1. CdZn5Se4Te2 (space group P31m), +1.6% biaxial strain in the (0001) plane: HSE06 calculated smallest direct gap 1.852 eV, energy relative to the unstrained cell 4.076 meV/atom, mean in-plane stress, positive in tension 1.696 GPa